First-principles data

[r2SCAN+rVV10] tetragonal DyZrSb (dysprosium zirconium antimonide) (I4/mmm): max. spin moment in a sphere (excl. 4f moments) = 0.20 Bohr magnetons
[r2SCAN] cubic Sc4Rh7Si6 (scandium rhodium silicide) (Im-3m): ε2 at 3 eV excluding the intraband (Drude) term = 18, ε2 at 5 eV excluding the intraband (Drude) term = 9.9
[r2SCAN] orthorhombic ZrMnIr intermetallic (Imma): elastic stiffness constant C44 = 112 GPa, elastic stiffness constant C55 = 109 GPa, elastic stiffness constant C66 = 82.5 GPa
[r2SCAN] La2(CN2)NCl (Cmmm): me* = 1.10 m0
[r2SCAN] YPtAu2 (Cmcm): absorption cross section per unit volume of a small sphere in water from 400 to 700 nm = 17 μm²/μm³, absorption cross section per unit volume of a small sphere in water from 700 to 1350 nm = 5.2 μm²/μm³
[r2SCAN+rVV10] rhombohedral La2SiCl2 (R-3m): me* = 0.43 m0
[r2SCAN] orthorhombic Gd2WO6 (gadolinium tungsten oxide) (P212121): electron effective mass me* along the a direction = 4.2 m0, electron effective mass me* along the b direction = 20 m0, conduction-band effective mass along c = 44 m0
[r2SCAN] orthorhombic Au3Bi intermetallic (Pmmn): plasma frequency ωp = 5.56 eV, rms electron group velocity at EF = 8.07 ×10⁵ m/s, electrical resistivity times electron MFP = 13.7 ×10⁻¹⁶ Ω m², minimum plasma frequency = 5.09 eV, ωp,max = 6.14 eV, ρλ product along the best axis = 11.4 ×10⁻¹⁶ Ω m²